Task: estimate the r2SCAN on r2SCAN+rVV10 geometries result for La-for-Hf substitution at the (110)-plane 180° ferroelectric domain wall in o-phase (Pca2_1) Hf<sub>0.5</sub>Zr<sub>0.5</sub>O<sub>2</sub> (with the tetragonal pattern reversed and the polar layers in register, cations ordered in planes that alternate along c, charge -1, defect at (0, 0, 0) of the non-polar parent's cell, one defect per 74 Å² of wall, wall moving with oxygen crossing the cation plane) (remark: not checked against measurements; the wall slides freely from some places; depends on the cell's width; uncorrected for its images' field, which can attract the wall).
Answer: overall barrier to wall passage through the defect, lower-barrier direction 0.424 eV and overall barrier to wall passage through the defect, higher-barrier direction 0.493 eV

Q: What does ωB97M-V//r2SCAN+rVV10 give for the reaction Y* + 3 F* + 2 CH4(g) → Y vacancy + YF(CH3)2(g) + 2 HF(g) at a top Y atom (originally bonded to 3 O and 3 F) on fluorinated bixbyite Y<sub>2</sub>O<sub>3</sub>(111), F areal density 3.1 × 10¹⁴ cm⁻² (lateral cell area of 1.94 nm²) (remark: r2SCAN+rVV10 missed its lab check on which materials etch)?
A: The energy of the overall reaction per atom removed is 14.43 eV.

Q: What does RPBE//rev-vdW-DF2 give for the reaction Ir(C2H4)2(Cp)* + O* → Ir(C2H4)2* + cyclo[CH(O)CHCHCHCH]* on Ir(111) (remark: this method puts whole depositions too far uphill)?
A: The reaction energy with each species adsorbed separately is -1.40 eV.

Task: estimate the ωB97M-V//r2SCAN+rVV10 with a CCSD(T) cluster correction result for the reaction BuSH → SBu* + H* (by S-H scission, opening one of the surface's Si-O bonds; BuSH = butanethiol) on dried amorphous SiO<sub>2</sub> surface exposing strained Si sites (free OH density 1.4 nm⁻²) (lateral cell area: 1.45 nm²) (remark: r2SCAN+rVV10 missed its lab check on barriers; one patch of a glass that a learned potential made; the slab has a lower form).
Answer: TS energy relative to separated reactants -0.49 eV

Q: What does transition-state theory on optB88-vdW//r2SCAN+rVV10 give for MoO2Cl2 adsorbed on adsorbate-free amorphous HfO<sub>2</sub> (lateral cell area: 1.19 nm²) (remark: not checked against measurements; one patch of a glass that a learned potential made)?
A: The activation energy of non-dissociative desorption at 250 °C (Arrhenius) is 2.69 eV, the lg(k<sub>des</sub>/s⁻¹), molecular desorption, T = 150 °C is -14.1, the lg(k<sub>des</sub>/s⁻¹), molecular desorption, T = 250 °C is -7.9, the lg(k<sub>des</sub>/s⁻¹), molecular desorption, T = 350 °C is -3.8 and the lg(k<sub>des</sub>/s⁻¹), molecular desorption, T = 450 °C is -0.8.

Task: estimate the rev-vdW-DF2 result for loss of one H atom from adsorbed AlH(CH<sub>3</sub>)<sub>2</sub>Cl to the surface, forming Al(CH<sub>3</sub>)<sub>2</sub>Cl* and H*, on Al-terminated Al<sub>3</sub>Ti(110) (remark: this method puts whole depositions too far uphill; an adsorbate has partly split).
Answer: reaction energy with each species adsorbed separately 0.18 eV

Q: What does r2SCAN+rVV10 give for the (100) facet of monoclinic Hf<sub>0.5</sub>Zr<sub>0.5</sub>O<sub>2</sub> (space group P21/c) (with water at a chemical potential of -1.0 eV from a free molecule's energy at 0 K, lowest termination found) (remark: not checked against measurements)?
A: The water coverage is 7.3 H2O per nm².

Q: What does r2SCAN+rVV10 give for tungsten cluster containing 5 atoms, supported on copper(100) (lowest in energy among the flat-lying isomers)?
A: The shortest W-W distance in the cluster is 2.31 Å, the closest contact with a surface Cu atom is 2.48 Å, the total Bader charge of the cluster is 0.84 e, the net spin magnetization of the cluster by Hirshfeld partitioning is 2.0 μ_B and the adhesion energy relative to the free cluster frozen in its supported geometry (positive = bound) is 13.45 eV.

Q: What does RPBE//rev-vdW-DF2 give for the reaction MoO* → Mo* + O* on Mo(110) precovered with 10.7 O per nm² (simulation cell of 1.12 nm² in the surface plane) (remark: the layer has a lower arrangement that the search missed; the saddle has no imaginary mode on a rigid slab; the layer rearranges into a higher form than its reference, and a lower one may exist)?
A: The transition-state energy relative to that on the clean surface, both referenced to the gas phase is 2.03 eV.

Q: What does r2SCAN-D4//ωB97X-D3(BJ) give for gaseous TaI3 (name: tantalum triiodide) (remark: not checked against measurements; a ground state's spin is unsure; probably a little low, as the bonds to iodine come out too short)?
A: The vertical EA is 1.68 eV.

Task: estimate the rev-vdW-DF2 result for Ru(dmbd) adsorbed on Ru/Si-terminated CsCl-type RuSi(110) (dmbd: 2,3-dimethylbutadiene) (remark: this method missed its lab check).
Answer: E<sub>form</sub> (ref. Ru(s), CH<sub>4</sub>(g), H<sub>2</sub>(g)) 5.04 eV

Q: What does harmonic transition-state theory on optB88-vdW//rev-vdW-DF2 give for the reaction Cu(hfac)(vtms)* → Cu(hfac)* + vtms* on Al-terminated θ-CuAl2(001) precovered with 5.5 CH3 per nm² (1.83 nm² cell, hfac: hexafluoroacetylacetonate, vtms: vinyltrimethylsilane, SiC5H12) (remark: the same calculation in rev-vdW-DF2 missed its lab check on clean surfaces' barriers; the surface itself rearranges; the layer rearranges into a higher form than its reference, and a lower one may exist; it may split as it lands; the saddle has no imaginary mode on a rigid slab; may be too fast, as any rise to the separated fragments isn't counted; further bonds break past the saddle)?
A: The log10(k<sub>f</sub>/s⁻¹) at 200 °C is 2.4, the log10(k<sub>f</sub>/s⁻¹) at 300 °C is 4.4 and the log10(k<sub>f</sub>/s⁻¹) at 400 °C is 5.9.

Task: estimate the r2SCAN+SOC + Boltzmann transport with a constant mean free path result for La<sub>2</sub>Rh<sub>2</sub>In in P4/mbm (geometry optimized at the r²SCAN level) (remark: the same calculation in r2SCAN missed its lab check).
Answer: ordinary R<sub>H</sub> (B ∥ a, B → 0, 295 K) -2.69 ×10⁻¹⁰ m³/C, ordinary weak-field Hall coefficient at 295 K with the field along the c axis (negative for electron-like carriers) -7.27 ×10⁻¹⁰ m³/C and orientationally averaged weak-field ordinary Hall coefficient at 295 K -4.22 ×10⁻¹⁰ m³/C

Task: estimate the scalar-relativistic r2SCAN result for a single gas-phase pair of neutral Sc and Lu atoms (lowest electronic state found, unrestricted calculation).
Answer: spin-squared expectation value ⟨S²⟩ at 1.3 Å 6.01, spin-squared expectation value ⟨S²⟩ at 1.4 Å 6.01, spin-squared expectation value ⟨S²⟩ at 1.5 Å 6.01, spin-squared expectation value ⟨S²⟩ at 1.6 Å 6.02, spin-squared expectation value ⟨S²⟩ at 1.8 Å 6.02 and spin-squared expectation value ⟨S²⟩ at 2 Å 6.05

Task: estimate the transition-state theory on r2SCAN+rVV10 result for the reaction SiH(NMe2)3 → Si(NMe2)3* + H* (SiH(NMe2)3 = tris(dimethylamino)silane) at a full inhibitor layer of (dimethylamino)trimethylsilane (bound by SiMe3(NMe2) → SiC5H14N* + ½ H2; 2.0 per nm²), less one molecule per cell, on bare W(110) surface (supercell area 1.48 nm², p<sub>gas</sub> = 10 Pa) (remark: not checked against measurements; from a constrained structure, not a true saddle; with estimated vibrations).
Answer: log10 of the net turnover frequency in s⁻¹ at 150 °C, neglecting competing reactions 4.3, log10 of the net turnover frequency in s⁻¹ at 250 °C, neglecting competing reactions 4.3 and log10 of the net turnover frequency in s⁻¹ at 350 °C, neglecting competing reactions 4.2

Q: What does B3LYP-D4/C-PCM with no outer waters give for [YF<sub>4</sub>(H<sub>2</sub>O)<sub>3</sub>]- (solvent: water) (distorted capped trigonal prismatic, singlet)?
A: The O–H bond length for the most positively charged H is 0.970 Å, the vibrational zero-point energy is 201.7 kJ mol⁻¹ and the ligancy of Y is 7.

Q: What does PBEsol on r2SCAN geometries give for Fe replacing Cd at the I<sub>2</sub> fault, (0001) plane, in cadmium monosulfide in P6<sub>3</sub>mc (defect charge of +1) (remark: not checked against measurements)?
A: The dopant segregation energy at the site closest to the fault plane, taken from the side of the polar fault with the lower dopant energy, negative values meaning segregation is favored is 0.040 eV and the dopant segregation energy at the most favorable site near the fault, taken from the side of the polar fault with the lower dopant energy, negative values meaning segregation is favored is 0.013 eV.

Q: What does r2SCAN+rVV10//PBE0-D3(BJ) give for the gas-phase reaction Al(CH3CH(CH2)CH3)2(CH2CHCH2) → Al(CH3CH(CH2)CH3)2 + CH2CHCH2 (remark: not checked against measurements)?
A: The reaction enthalpy at 298 K is 268.7 kJ mol⁻¹.

Task: estimate the transition-state theory on r2SCAN+rVV10 result for the reaction [C2H3O2]* + HfCl4 → Cl* + [C2H3O2]HfCl3* at a full inhibitor layer of acetic acid (bound by AcOH + OH* → C2H3O2* + H2O; 5.7 per nm²) on wurtzite CoO(0001) with 5.7 bridging OH per nm² (a model of cobalt's native oxide) (1.40 nm² cell, gas at 10 Pa) (remark: not checked against measurements; a higher saddle may lie on the way; an unconfirmed saddle; with estimated vibrations).
Answer: Arrhenius activation energy at 250 °C, relative to the adsorbed state 0.17 eV, log10 of the forward prefactor in s⁻¹ at 250 °C, with the adsorbed state as the initial state 13.1, decadic logarithm of the rate coefficient in s⁻¹ for reaction out of the adsorbed state at 250 °C 11.4 and log10(r<sub>fwd</sub> / s⁻¹) per site at 250 °C, reverse reaction neglected 2.2

Q: What does HSE06 give for an O–B defect pair (O<sub>i</sub>–B<sub>C</sub>) in 4H-carborundum (4H polytype, charge +2, spin 1/2, on the quasi-cubic site of C, about Cs symmetry, nucleus: C with 4 Si at 1.86 to 1.91 Å, 3.13 Å from the atom with the most spin, mean of 2 alike)?
A: The principal ¹³C hyperfine coupling constant of smallest magnitude is 1.30 MHz, the ¹³C hyperfine principal value A<sub>2</sub> (intermediate in magnitude) is 1.49 MHz, the ¹³C hyperfine principal value A<sub>zz</sub> (largest in magnitude) is 13.6 MHz and the core-polarization correction to the ¹³C Fermi-contact hyperfine coupling is -4.18 MHz.

Q: What does ωB97M(2)//PBE0-D3(BJ) give for the gas-phase reaction Si(iBu)(NMe2)3 → Si(NMe2)3 + iBu?
A: The BDE at 298 K is 378.7 kJ mol⁻¹.

Q: What does scalar-relativistic Hartree-Fock give for a single gas-phase pair of neutral Mg and P atoms (lowest potential curve found, separated-atom asymptote set to zero) (remark: not checked against measurements)?
A: The interaction energy at a separation of 0.9 Å is 72.17 eV, the interaction energy at a separation of 1 Å is 49.74 eV, the interaction energy at a separation of 1.1 Å is 35.54 eV, the interaction energy at a separation of 1.2 Å is 26.01 eV, the interaction energy at a separation of 1.3 Å is 19.27 eV and the interaction energy at a separation of 1.4 Å is 14.31 eV.

Task: estimate the r²SCAN result for Hf<sub>2</sub>Pd<sub>2</sub>In in P4/mbm (remark: the lattice has imaginary phonons at 295 K in one or more functionals).
Answer: a 7.4971 Å and cell length c 3.369 Å

Q: What does ωB97M-V/SMD//B3LYP-D4 give for the second transition state in the aqueous cleavage of the Ge-S bond of Ge(OH)3-SGeH3 (a cluster model of sulfur-passivated germanium) by water (3 further explicit waters, in pure water, associative path; at this point: Ge-S breaks)?
A: The Wiberg bond order between the central Ge and the leaving S is 0.16, the IAO atomic charge at the Ge centre is 1.73 e and the intrinsic atomic orbital (IAO) charge of the departing sulfur is -0.84 e.